amorphous InGaZnO4 (cooled at 3 K/ps), O atom (bonded to 2 In, 1 Ga and 1 Zn; 2.87 Å from the defect) (the higher in coupling of 2 such) at an O vacancy holding one H (charge +1; as H on metal; the missing O was bonded to 2 In and 1 Ga; nearest metals Ga at 1.9 Å, In at 2.0 Å, In at 2.4 Å, Ga at 3.3 Å and Zn at 3.4 Å); HSE06 on r2SCAN geometries (remark: such values missed their lab check; a learned potential made the glass; the sign means little, as η is near 1); ¹⁷O quadrupolar coupling constant C_Q: 2.50 MHz